Calculations on Zr4CN (Imma) with r2SCAN (remark: the magnetic order is undecided) yield a magnetic moment per atom of 0.07 Bohr magnetons per atom.

Calculations on NiAs-type TiSb with r2SCAN+rVV10 (remark: the magnetic order is undecided) yield a maximum on-site magnetic moment of 0.30 μ_B, a saturation magnetization of 0.00 T, an absolute DOS spin polarization at EF of 0.00 % and an energy advantage of parallel spin alignment over the best alternative arrangement of -2 meV per magnetic atom.

With r2SCAN+DMFT at 600 K with J = 1.2 eV and a fixed double counting, we obtain for GdCo2In (Pmma) (j: 1.2, double counting: fixed, bands: r2scan, kelvin: 600) a relative resistivity variation (assumed scattering rate 1/τ → 0.1/τ) of 27 % and a paramagnetic-state electron thermal conductivity at 600 K from dynamical mean-field theory of 15.0 W/m-K.

Calculations on AuCrO4 (P-1) with Boltzmann equation in r2SCAN+U (remark: without scattering by spins) yield a κ_lat anisotropy ratio (max/min) at 300 K from BTE calculations using r2SCAN with a Hubbard U correction of 2.47, a lattice thermal conductivity along the least conductive direction at 300 K (BTE, r2SCAN+U) of 6.13 W/m-K and an average lattice thermal conductivity at 300 K from the Boltzmann transport equation with r2SCAN+U of 11.42 W/m-K.

With strained cells' levels (r2SCAN, without spin-orbit coupling), we obtain for beta-Mg2Si a deformation potential E_def of the valence band of 2.7 eV.

With r2SCAN, we obtain for TiTa3B8 (P6/mmm) a density ρ of 10.46 g/cm³, a cohesive energy of 7.28 eV/atom and a total DOS at the Fermi energy of 0.26 per eV per atom.

Calculations on orthorhombic BaSi2 (Pnma) with DD-r2SCANH with spin-orbit coupling yield an excess of the smallest direct bandgap over the fundamental bandgap at the DD-r2SCANH level of 0.14 eV.

With r2SCAN, we obtain for Pd5Te (C2/m) an imaginary part of the interband dielectric function averaged over 800–2500 nm of 47.7, a mean absorption cross section per unit volume of a small sphere in water at wavelengths from 700 to 1350 nm of 4.6 μm² per μm³ and a mean absorption cross section per unit volume of a small sphere in water at wavelengths from 400 to 700 nm of 18.9 μm² per μm³.

With phonons alone in r2SCAN, at 300 K, we obtain for Ag3Al4 (R-3m) an electronic mean free path ℓ at T = 300 K from r²SCAN, with any spin–orbit coupling correction included of 16.9 nm and a ρph(300 K) from r2SCAN with any SOC correction of 6.83 μΩ·cm.

Calculations on Co9Ge4H2 (100) (Fmm2) with r2SCAN yield a surface energy γ of 1.08 J/m².

With r2SCAN, we obtain for Y2O2(O2) (C2/m) a G of 49 GPa and an E-modulus of 132 GPa.

With HSE06, we obtain for Li2TiGeO5 (P4/nmm) a computed band-gap energy of 5.55 eV.